1. YLuVAsO8 (I-4m2): r²SCAN electron effective mass m* 2.16 m_e
2. CdSnCl6 (R-3): r²SCAN electron effective mass m* 0.52 m_e
3. LaWN3 (Pmc2_1): rev-vdW-DF2 electron effective mass m* 0.34 m_e
4. ordered In0.5Ga0.25Al0.25Sb0.25P0.75 (P1): r²SCAN electron effective mass m* 0.13 m_e
5. TaOBr2I (C2/m): HSE06+D3(BJ) (remark: doubtful) electron effective mass m* 3.17 m_e
6. In4SOTe4 (Imm2): HSE electron effective mass m* 0.23 m_e
7. MgLa2ZrO6 (R-3): SOGGA electron effective mass m* 1.87 m_e
8. ordered Ba0.5Sr0.5ScTe3 (Cm): r²SCAN (remark: doubtful) electron effective mass m* 0.84 m_e
9. ordered BaW0.5Mo0.5O4 (I-4): MGGAC (remark: doubtful) electron effective mass m* 2.27 m_e
10. La3YO4Br2I2 (I4mm): r2SCAN+D3(BJ)-ATM electron effective mass m* 0.96 m_e
11. ordered Sr0.5Ca0.5O (I4_1/amd): GGA-PBEsol electron effective mass m* 0.53 m_e
12. PoTeSe4 (C2): optPBE-vdW electron effective mass m* 0.11 m_e